DFT results

GFN1-xTB (tight binding) run on CuAu-ordered Ga0.5Al0.5As (P-4m2), -1% isotropic strain within the (001) plane finished: lowest optical phonon frequency at Γ (imaginary shown as negative) = 53.86 cm^-1
PBEsol run on ordered Al0.5In0.5N (Cm), +1.5% biaxial strain in (001), no Poisson relaxation (remark: doubtful) finished: average high-frequency dielectric constant = 6.354, direction-averaged n(0) = 2.521
LDA run on SiSSe (P3m1) finished: formation energy = -0.53 eV atom⁻¹
optB88-vdW run on W2IrPt (Pmm2) finished: DOS within ~0.2 eV of EF = 0.510 states/eV per atom, avg. Fermi velocity vF = 5.222 10⁵ m/s
non-SCC DFTB (tight binding) run on β-tridymite SiO2 (P63/mmc), -2.4% isotropic strain within the (0001) plane finished: strain energy per atom = 17.52 meV/atom, ⟨σ∥⟩ (tension positive) = -7.291 GPa
r²SCAN run on HfCo6Ge6 (P6/mmm) finished: DOS within ~0.4 eV of EF = 0.569 states/eV per atom
GFN1-xTB (tight binding) run on InGaAl2P4 (Pm), Pm configuration, 46% heteroatomic pairs finished: E − E(Pm order, 62% unlike pairs) = 0.447 meV/atom
BLYP run on In4LiF5 (R-3m) finished: calculated band gap = 0.00 eV